Q: What does DFT-HSE06 give for Ti6TeSe (Pm-3)?
A: The computed VBM–CBM gap is 0.00 eV.

Task: estimate the DFT-r2SCAN result for a neutral Ti vacancy (site 2 of 2) in Cr3HfTi2N6 (P3m1) (48-atom cell, from the pure elements).
Answer: ΔE$_f$ 3.13 eV